Computed values

Task: estimate the DFT-HSE06 result for Sb substituting for V (12-fold site) in V5S4 in I4/m (1 in 15).
Answer: substitutional energy 5.13 eV

Task: estimate the r2SCAN+rVV10 result for a Re dopant on a W site (Re_W) (site 3 of 3) in W5Al2C3 in No. 166 (1 of 20 replaced) (remark: doubtful: the cells may differ in a second way, such as a distortion that only some of them made, so their differences needn't come from the stated change).
Answer: substitutional energy -0.06 eV

Task: estimate the GAM result for an In dopant on a Sc site (In_Sc) (site 3 of 3) in Sc5S6 in No. 12 (1 of 15 replaced).
Answer: substitutional energy 3.31 eV

Q: What does BEEF-vdW give for Bi substituting for Sb (site 2 of 2) in CaRhSb2 in R3m (1 in 16) (remark: doubtful: it includes the strain energy of another functional's geometry)?
A: The substitutional energy is 0.40 eV.

Task: estimate the r2SCAN+rVV10 result for Hf substituting for Ti (next to 7 Al and 7 Ti) in Ti3Al2 in R-3m (1 in 21) (remark: doubtful: it includes the strain energy of another functional's geometry).
Answer: substitutional energy 0.28 eV

Q: What does DFT-HSE06 give for a Si dopant on a Ga site (Si_Ga) in Hf6CuGa2 in No. 189 (1 of 6 replaced) (remark: doubtful)?
A: The substitutional energy is -0.59 eV.

Task: estimate the DFT-HSE06 result for an Al dopant on a Fe site (Al_Fe) (15-fold site) in xifengite (Fe5Si3) (1 of 20 replaced).
Answer: substitutional energy 0.45 eV

Q: What does DFT-HSE06 give for a Zr dopant on a Hf site (Zr_Hf) (site 2 of 4) in Hf7TiC8 in No. 166 (1 of 21 replaced) (remark: doubtful: it includes the strain energy of another functional's geometry)?
A: The substitutional energy is 0.11 eV.

Task: estimate the DFT-r2SCAN result for a Hf dopant on an Y site (Hf_Y) in a sheet of Y2CI2 (1 of 14 replaced).
Answer: substitutional energy 0.60 eV

Q: What does DFT-HSE06 give for an Ag dopant on a Pt site (Ag_Pt) in BaPtSnGe2 in No. 107 (1 of 5 replaced)?
A: The substitutional energy is 1.68 eV.

Q: What does DFT-r2SCAN give for a Li dopant on an Au site (Li_Au) (site 1 of 3) in Sr2MgAu4In3 in No. 21 (1 of 12 replaced)?
A: The substitutional energy is 0.23 eV.

Task: estimate the DFT-HSE06 result for B substituting for Si (site 2 of 8) in SnGe2Si4 in C2 (1 in 16).
Answer: substitutional energy 1.16 eV